DFT results

1. α-cristobalite SiO₂(101) surface with 4.9 single silanol groups per nm², surface Si atom (bonded to 3 O, and to F of the adsorbate; 1.4 Å below the adsorbate-free surface's top heavy atom) beside reacted F2 (split into F (on Si) and FHO (with OH from the slab, with no bond to the surface)), coverage 0.61 per nm²: r²SCAN+rVV10 (remark: other products may be lower) d_min(Si–O) 1.61 angstrom, largest bonded Si–O distance 1.62 angstrom, d(Si–F_ads) 1.57 angstrom